DFT results

We ran r²SCAN on orthorhombic Sc2GaB2 (Pmm2) and found that its formation energy is -0.74 eV atom⁻¹.
When monoclinic In2MoO5 (C2/c) is calculated with r²SCAN, the maximum local moment m_max is 1.03 μ_B, the Js is 0.00 T and the min(E_non-FM) − EFM is -19 meV per magnetic atom.
When rhombohedral Zn3InGaN4 (R3m) is calculated with r²SCAN, the formation energy is -0.09 eV atom⁻¹.
We ran HSE06 on rhombohedral Rb3Cu2Cl9 (R-3c) and found that its calculated electronic band gap is 1.72 eV.
We ran r²SCAN+U+rVV10 on Bi2NiO5 (P-1) (remark: the magnetic order is undecided) and found that its maximum local moment m_max is 1.66 μ_B and its min(E_non-FM) − EFM is -49 meV per magnetic atom.
When tetragonal InZrTaN4 (P41) is calculated with r²SCAN, the atomic volume is 13.2 Å3/atom.
We ran r²SCAN+U on cubic Cu6ThO8 (Fm-3m) and found that its formation energy is -1.39 eV atom⁻¹.
When KNaTiF6 (P312) is calculated with r²SCAN, the atomic volume is 16.4 Å3/atom.
When ThMnFeAl2 (I-4m2) is calculated with r²SCAN, the magnetic moment is 0.26 μB per atom.
When the (10-12) face of trigonal Hf4VC3As2 (P-3m1) is calculated with PBEsol, the E_surf is 1.79 J/m².
We ran r²SCAN on Zn2MoSiN4 (Pm) and found that its atomic volume is 10.3 Å3/atom.
We ran PBEsol+DMFT at 600 K with a fixed double counting, paramagnetic on tetragonal Co3Ni2Rh6Be2Al3 (P4/mmm) (double counting: fixed, kelvin: 600) and found that its paramagnetic DMFT band gap is 0.0 eV, its correlation-induced mass enhancement calculated with DMFT is 2.70, its Sommerfeld parameter γ per f.u. in dynamical mean-field theory (DMFT) is 150.2 mJ/(mol K²), its largest long-lived local moment along one axis in paramagnetic DMFT is 1.12 μ_B and its largest DMFT instantaneous local moment m_inst along the spin quantisation axis is 1.69 μ_B.
When the (11-2) face of monoclinic Ca6Mg3Al (P21/m) is calculated with r²SCAN (remark: perhaps lowered by a distortion), the E_surf is 0.69 J/m².
We ran r²SCAN on La2HfO4 (Pnma) and found that its calculated electronic band gap is 0.92 eV.
We ran r²SCAN+U on cubic MnMo2O4 (Fd-3m) (remark: the magnetic order is undecided) and found that its magnetic moment is 0.00 μB per atom.
We ran r²SCAN+U+rVV10 on Cr3Si4O12 (C2) and found that its bulk modulus B0 is 145 GPa.
We ran r²SCAN+rVV10 on Y4FeAs4O (Pc) and found that its maximum local moment m_max is 3.12 μ_B, its Js is 0.00 T, its magnitude of the spin polarisation of the Fermi-level density of states is 0.00 % and its min(E_non-FM) − EFM is -135 meV per magnetic atom.
We ran r²SCAN on tetragonal ZrTcO4 (I-4m2) and found that its ρ is 5.25 g/cc, its decomposition energy ΔEd (compound minus competing phases) is 124 meV per atom and its E_coh per atom is 6.47 eV atom⁻¹.
We ran r²SCAN on Al4Si3C6 (P63mc) (no spin) and found that its atomic volume is 10.9 Å3/atom.
We ran r²SCAN+U on monoclinic IrVO3 (P21) and found that its formation energy is -1.69 eV atom⁻¹.
When monoclinic YIn3O3 (P21/m) (no spin) is calculated with r²SCAN, the calculated electronic band gap is 0.00 eV.
We ran r²SCAN on the (110) surface of Mn9CoGe4 (I222) and found that its E_surf is 1.28 J/m².
When monoclinic Cu5RuO4 (C2/m) is calculated with r²SCAN (remark: the magnetic order is undecided), the magnetic moment is 0.00 μB per atom.
When cubic CsLiSn2 (Fd-3m) is calculated with HSE06, the calculated minimum direct energy gap is 1.00 eV and the calculated band-gap energy (incl. SOC) is 0.73 eV.
When Cr5B2 (C2/c) is calculated with r²SCAN, the maximum local moment m_max is 1.16 μ_B, the Js is 0.00 T and the magnitude of the spin polarisation of the Fermi-level density of states is 0.00 %.
When the (01-12) face of trigonal Li2NbN2F (P-3m1) is calculated with r²SCAN, the ionization potential (IP) is 4.72 eV.
We ran r²SCAN on monoclinic Ca5P8 (C2/m) and found that its ρ is 2.54 g/cc, its decomposition energy ΔEd (compound minus competing phases) is -43 meV per atom and its E_coh per atom is 3.97 eV atom⁻¹.
We ran r²SCAN+U+rVV10 on monoclinic BiMo2O7 (P21/m) (remark: the magnetic order is undecided) and found that its magnetic moment is 0.04 μB per atom.
When FeAl3O6 (P-6m2) is calculated with r²SCAN+rVV10, the maximum local moment m_max is 3.40 μ_B, the Js is 0.00 T and the min(E_non-FM) − EFM is -504 meV per magnetic atom.
We ran r²SCAN on tetragonal NbMn2Ga5 (P4/mmm) and found that its modulus of rigidity (G) is 81 GPa and its tensile modulus is 199 GPa.
We ran PBEsol on In2Ge (P21/m) and found that its magnetic moment is 0.00 μB per atom.
When trigonal CaPd5C3 (P3) is calculated with r²SCAN, the atomic volume is 14.1 Å3/atom.